First-principles data

La8IrPt5 (I-4), neutral La vacancy (next to 3 Pt), 28-atom cell by hybrid DFT (HSE06) → density of states within about 0.4 eV of the Fermi energy 0.590 states/eV per atom
AlGaAsSb (Pmm2), (100)-oriented surface, film 18.8 angstroms in thickness by hybrid DFT (HSE06) → calculated smallest direct gap 1.264 eV
Ga3AgPt4Ca2 (P-4m2), neutral platinum vacancy (site 1 of 3), 30-atom cell, μi = μi(pure element) by DFT (r2SCAN) → formation energy 2.0 eV
Sn2Ir2Ti2LiNa (P-4m2) by r2SCANh → calculated electronic band gap 1.8 eV